Q: What does DFT (r2SCAN) give for Al4BeP4Se (space group #31)?
A: The total magnetic moment per atom is 0.00 Bohr magnetons per atom.

Task: estimate the r²SCAN+rVV10 result for AlMoB MAB phase.
Answer: total magnetic moment per atom 0.00 Bohr magnetons per atom

Q: What does r²SCAN+rVV10 give for BiSbSe3 (space group #160)?
A: The total magnetic moment per atom is 0.00 Bohr magnetons per atom.

Q: What does HSEsol give for BeB4ON4 (space group #160)?
A: The total magnetic moment per atom is 0.00 Bohr magnetons per atom.

Q: What does r²SCAN+rVV10 give for PdRuSbTe3 (space group Pm)?
A: The total magnetic moment per atom is 0.00 Bohr magnetons per atom.

Q: What does DFT (r2SCAN) give for CaSmAlGeO6 (space group Pc) (remark: 4f moments left out)?
A: The total magnetic moment per atom is 0.00 Bohr magnetons per atom.

Q: What does DFT (r2SCAN) give for gamma-Ge3N4 (space group #227)?
A: The total magnetic moment per atom is 0.00 Bohr magnetons per atom.

Q: What does optB86b-vdW give for cinnabar HgTe?
A: The total magnetic moment per atom is 0.00 Bohr magnetons per atom.

Q: What does r²SCAN+rVV10 give for BaBeTe2 (space group I-42d)?
A: The total magnetic moment per atom is 0.00 Bohr magnetons per atom.

Q: What does r²SCAN+rVV10 give for HgCd2O3HCl (space group #12)?
A: The total magnetic moment per atom is 0.00 Bohr magnetons per atom.

Task: estimate the DFT (r2SCAN) result for Li2KP (space group #59).
Answer: total magnetic moment per atom 0.00 Bohr magnetons per atom

Task: estimate the r²SCAN+rVV10 result for WTl4TeO12 (space group #150).
Answer: total magnetic moment per atom 0.00 Bohr magnetons per atom

Task: estimate the DFT (r2SCAN) result for Ta3Co3GaSiAs (space group C222).
Answer: total magnetic moment per atom 0.00 Bohr magnetons per atom

Task: estimate the DFT-PBEsol result for TlPa3O8 (space group R-3m).
Answer: total magnetic moment per atom 0.00 Bohr magnetons per atom

Q: What does r²SCAN+rVV10 give for AlAgPo2 (space group #122)?
A: The total magnetic moment per atom is 0.00 Bohr magnetons per atom.

Task: estimate the DFT (r2SCAN) result for Al2CuCo (space group #225).
Answer: total magnetic moment per atom 0.00 Bohr magnetons per atom